DFT results

r²SCAN ΔSCF on r²SCAN+rVV10 geometries run on amorphous Al2O3 with 7.2 OH groups/nm², Al atom (bonded to 3 C, and to O of the surface) of intact adsorbed AlMe3, surface concentration Γ = 0.90 nm⁻² (remark: its lab check passed, but had no case like this; one small patch, and a learned potential made the glass; the surface is metastable, as it has a lower form; its calibration, in a metal, may not carry over; at best metastable, as a reacted form is lower; a bond of the surface opens) finished: Al 2p3/2 core-electron binding energy (CEBE) from the adsorbate-free substrate's vacuum level on a scale anchored to one measured line = 77.00 eV